First-principles data

r²SCAN run on melt-quenched amorphous InGaZnO4 (quench rate 270 K/ps), Zn atom (bonded to 4 O; 3.95 Å from the defect) at an O vacancy holding two H (charge 0; as two H on metals; the missing O was bonded to 2 In and 2 Zn; nearest metals Zn at 1.8 Å, Zn at 2.0 Å, In at 2.2 Å, Ga at 3.4 Å and Ga at 3.5 Å) (remark: such values missed their lab check; a learned potential made the glass; includes a lasting rearrangement of the glass) finished: ⁶⁷Zn quadrupole coupling constant (C_Q) = -14.1 MHz, quadrupolar asymmetry parameter ηQ = 0.72